DFT results

r²SCAN+rVV10 gives CuPdSb2Sr2 (P-6m2) a ħω_p of 3.47 eV, a Fermi-surface rms average of vF of 7.43 ×10⁵ m/s, a ρλ of 32.3 ×10⁻¹⁶ Ω m², a smallest intraband plasma frequency of 0.19 eV, a max. plasma freq. of 4.25 eV and a ρ0λ along the best axis of 21.7 ×10⁻¹⁶ Ω m².

r²SCAN gives MnSi2Zr2 (P4/mbm) a ħω_p of 2.78 eV, a Fermi-surface rms average of vF of 3.08 ×10⁵ m/s, a ρλ of 21.1 ×10⁻¹⁶ Ω m², a smallest intraband plasma frequency of 2.34 eV, a max. plasma freq. of 2.97 eV and a ρ0λ along the best axis of 18.4 ×10⁻¹⁶ Ω m².

r²SCAN+rVV10 gives Ce4FeBi2 (I4/mmm) a ħω_p of 2.28 eV, a Fermi-surface rms average of vF of 2.74 ×10⁵ m/s, a ρλ of 29.3 ×10⁻¹⁶ Ω m², a smallest intraband plasma frequency of 1.53 eV, a max. plasma freq. of 2.58 eV and a ρ0λ along the best axis of 23.2 ×10⁻¹⁶ Ω m².

r²SCAN gives BaRuAsF (P4/nmm) a ħω_p of 2.21 eV, a Fermi-surface rms average of vF of 4.79 ×10⁵ m/s, a ρλ of 48.3 ×10⁻¹⁶ Ω m², a smallest intraband plasma frequency of 0.16 eV, a max. plasma freq. of 2.71 eV and a ρ0λ along the best axis of 32.3 ×10⁻¹⁶ Ω m².